Calculated properties

According to ωB97X-D3(BJ), gaseous WHCl2⁺ (triplet, cation of: dichlorohydridotungsten) has a stockholder (Hirshfeld) charge on W of 0.79 e, a stockholder (Hirshfeld) charge on H of -0.01 e, a Hirshfeld (stockholder) charge of each Cl atom of 0.11 e, a spin population (Hirshfeld) of the tungsten atom of 1.96, a spin population (Hirshfeld) of the hydrogen atom of 0.01 and a per-atom Cl Hirshfeld spin population of 0.01.

At the ωB97X-D3(BJ) level, gaseous WCl3⁻ (quintet, anion of: tungsten trichloride) shows a stockholder (Hirshfeld) charge on W of 0.11 e, a lowest net atomic charge on Cl from Hirshfeld population analysis of -0.38 e, a highest Hirshfeld charge on any Cl atom of -0.35 e, a spin population (Hirshfeld) of the tungsten atom of 3.52, a minimum Hirshfeld spin population on any Cl atom of 0.14 and a maximum Hirshfeld atomic spin population for Cl of 0.17.

According to ωB97X-D3(BJ), gaseous W(C2H4)(CO)4 (name: tetracarbonyl(ethylene)tungsten) has a stockholder (Hirshfeld) charge on W of 0.16 e, a net Hirshfeld charge on the ethylene ligand of 0.01 e, a minimum Hirshfeld charge on a single CO ligand of -0.08 e and a maximum Hirshfeld partial charge among the CO ligands of 0.00 e.

According to ωB97X-D3(BJ), gaseous WClBr4 (name: tetrabromochlorotungsten) has a stockholder (Hirshfeld) charge on W of 0.41 e, a stockholder (Hirshfeld) charge on Cl of -0.02 e, a lowest net atomic charge on Br from Hirshfeld population analysis of -0.14 e, a highest Hirshfeld charge on any Br atom of -0.06 e, a spin population (Hirshfeld) of the tungsten atom of 0.77 and a spin population (Hirshfeld) of the chlorine atom of -0.01.

According to ωB97X-D3(BJ), gaseous WOBr⁻ (triplet, anion of: bromooxotungsten) (remark: a ground state's spin is unsure) has a stockholder (Hirshfeld) charge on W of -0.16 e, a stockholder (Hirshfeld) charge on O of -0.45 e, a stockholder (Hirshfeld) charge on Br of -0.39 e, a spin population (Hirshfeld) of the tungsten atom of 2.04, a spin population (Hirshfeld) of the oxygen atom of -0.06 and a spin population (Hirshfeld) of the bromine atom of 0.02.

According to ωB97X-D3(BJ), gaseous WSF⁺ (triplet, cation of: fluorosulfidotungsten) has a stockholder (Hirshfeld) charge on W of 0.98 e, a stockholder (Hirshfeld) charge on S of 0.13 e, a stockholder (Hirshfeld) charge on F of -0.11 e, a spin population (Hirshfeld) of the tungsten atom of 2.06, a spin population (Hirshfeld) of the sulfur atom of -0.13 and a spin population (Hirshfeld) of the fluorine atom of 0.07.

According to ωB97X-D3(BJ), gaseous W(NtBu)2(NMe2)⁻ (singlet, anion of: bis(tert-butylimido)(dimethylamido)tungsten) has a stockholder (Hirshfeld) charge on W of 0.22 e, a Hirshfeld charge on each tert-butylimido ligand of -0.48 e and a Hirshfeld charge of the dimethylamido group of -0.26 e.

According to ωB97X-D3(BJ), gaseous W(C6H6)⁺ (doublet, cation of: (benzene)tungsten) has a stockholder (Hirshfeld) charge on W of 0.71 e, a Hirshfeld charge on the benzene ligand of 0.29 e, a spin population (Hirshfeld) of the tungsten atom of 0.95 and a Hirshfeld spin population on the benzene ligand of 0.05.